Simulation summary

| compound | system | method | remark | O-C separation at the saddle point (bond formed in the reaction) [angstrom] | silicon-oxygen distance in the transition-state geometry, for the bond that breaks [angstrom] | lower limit of the imaginary vibrational frequency at the transition state [cm-1] |
|---|---|---|---|---|---|---|
| amorphous SiO2 with 4.1 F per nm² | etch step (*O)2SiF2 + CF3(g) → (*O)SiF2• + *OCF3 (CF3• breaking the Si-O back bond, from the O side; once the site has reacted with 1 HF), at a site where one Si atom starts bonded to F at 1.56, F at 1.57, O at 1.60, O at 1.60 Å, 1.45 nm² cell | r2SCAN+rVV10 | one patch of a glass that a learned potential made; one site of one small amorphous model; the surface is metastable, as it has a lower form | 1.68 | 1.99 | 549 |